Simulation summary

formula & case & functional & remark & Hf 4f7/2 chemical shift referenced to the substrate's own Hf 4f7/2 line [eV] & initial-state term of ΔE$_B$(Hf 4f7/2) relative to the substrate line [eV] & final-state term of ΔE$_B$(Hf 4f7/2) relative to the substrate peak [eV] \\
\hline
clean amorphous HfO$_2$ surface & surface Hf atom (bonded to 5 O, and to O of the adsorbate; 2.0 Å below the adsorbate-free surface's top heavy atom) beside intact adsorbed EtOH, coverage 0.84 per nm² & r²SCAN ΔSCF on r²SCAN+rVV10 geometries & its lab check passed, but had no case like this; one small patch, and a learned potential made the glass; at best metastable, as a reacted form is lower; less sure for a transition metal in a compound & 0.12 & 0.05 & 0.07 \\